Computed values

Calculations on Pd₉Ti₇Sb₉ (C2) with DFT-r2SCAN (remark: the magnetic order is undecided) yield a max. atomic moment of 0.84 Bohr magnetons, a saturation magnetic polarisation J_s of 0.02 T and a magnitude of the spin polarisation P at the Fermi energy of 22 %. Calculations on V₃AlO₆F₂ (C2/m) with r2SCAN+U yield a max. atomic moment of 1.46 Bohr magnetons, a saturation magnetic polarisation J_s of 0.37 T and an energy of the lowest non-ferromagnetic order relative to the ferromagnetic state of 13 meV per magnetic atom. Calculations on MnMgGe₂O₆ (R3) with r2SCAN+U yield a max. atomic moment of 4.14 Bohr magnetons, a saturation magnetic polarisation J_s of 0.00 T and an energy of the lowest non-ferromagnetic order relative to the ferromagnetic state of -3 meV per magnetic atom. Calculations on Mn2TaGa (Fm-3m) with DFT-r2SCAN yield a max. atomic moment of 3.13 Bohr magnetons, a saturation magnetic polarisation J_s of 1.01 T, a magnitude of the spin polarisation P at the Fermi energy of 6 % and an energy of the lowest non-ferromagnetic order relative to the ferromagnetic state of 91 meV per magnetic atom.